{"compound": "tetragonal ordered Mg0.5Hg0.5SiP2", "space_group": "No. 82", "method": "DFT-r2SCAN", "bulk modulus [GPa]": 82}